Computed values

A (100) thin film of Pt<sub>4</sub>Ni<sub>4</sub>Ga (film thickness ~8 Å, plane indexed on the ordered lattice, Fe replacing the outermost Ni atoms) was studied in DFT (r2SCAN), where its electronic DOS in a window of about ±0.2 eV centered on the Fermi energy equals 0.801 states/eV per atom, its spin polarization near the Fermi level equals -51.12 % and its max. atomic spin moment m<sub>s</sub> equals 3.203 Bohr magnetons.
ordered W<sub>0.5</sub>Mo<sub>0.5</sub>AlN<sub>2</sub> [P3m1] was studied in PBEsol0 (remark: doubtful), where its calculated largest spacing between adjacent energy levels near the Fermi level equals 0.721 eV and its calculated E<sub>gap</sub> (HOMO-LUMO) equals 0.721 eV.
A chlorine-for-fluorine substitution (ClF) in CrNiF<sub>6</sub> [R-3] (1 in every 24 substituted) was studied in hybrid DFT (HSE06), where its calculated E<sub>gap</sub> (HOMO-LUMO) equals 2.106 eV, its total spin moment per cell equals 0.000 Bohr magnetons and its max. atomic spin moment m<sub>s</sub> equals 1.817 Bohr magnetons.
A (100)-oriented surface of silver zinc phosphate (AgZnPO<sub>4</sub>) [I-4] (5.1 Å slab) was studied in PBEsol+U (remark: doubtful: it includes the strain energy of another functional's geometry), where its γ<sub>surf</sub> equals 0.56 J/m².
A neutral Se vacancy (next to 2 Mo and 1 Re) in TaMo2ReSe8 [Pmm2] (24-atom cell, from the pure elements) was studied in PET-OMat-S (machine-learned potential) (remark: doubtful: it includes the strain energy of another functional's geometry), where its defect formation energy equals 2.24 eV.
LiCu<sub>2</sub>AgO<sub>4</sub> [Pmm2] was studied in DFT (r2SCAN), where its average volume per atom equals 11.2 Å³ per atom.
A neutral interstitial fluorine atom (F<sub>i</sub>) in Ce<sub>3</sub>CoAlS<sub>7</sub> [P6<sub>3</sub>] (24-atom host supercell) was studied in optB88-vdW+SOC, where its electronic DOS in a window of about ±0.4 eV centered on the Fermi energy equals 1.606 states/eV per atom, its total spin moment per cell equals 6.706 Bohr magnetons, its max. atomic spin moment m<sub>s</sub> equals 1.266 Bohr magnetons and its largest orbital moment magnitude on any atom equals 0.649 Bohr magnetons.
A neutral bismuth vacancy (VBi) in Pd<sub>9</sub>CuBi<sub>2</sub> [P4/mmm] (24-atom supercell, referenced to the pure elements) was studied in MACE-MPA-0 (machine-learned potential), where its defect formation energy equals 2.42 eV.